DFT results

Crystal  Case  Theory  Remark  Host-band free-carrier density normalised to the dopant density
O-substituted BP (F-43m, P-site dopant fraction 3.12%, dopant concentration 1.3×10²¹ cm⁻³)  periodic array of neutral dopants, at the undoped r2SCAN lattice, site symmetry 3m, no spin-orbit coupling  DFT (r2SCAN)  not checked against measurements; one dopant per cell can't show mixed charge states  0.00
α-Ga2O3 (R-3c) with Nb on 3.12% of the Ga sites (1.3×10²¹ cm⁻³)  periodic array of neutral dopants, at the undoped r2SCAN lattice, no spin-orbit coupling  HSE06 on r²SCAN geometries  not checked against measurements; one dopant per cell can't show mixed charge states  0.00